Calculations on BaMnO4 (I41/a) with r2SCAN+U yield a formation energy per atom of -2.01 eV per atom. When BaMnO4 (Pnma) is measured, the formation enthalpy is -1225.9 kJ/mol, or -2.1176 eV/atom (single crystal, 298 K).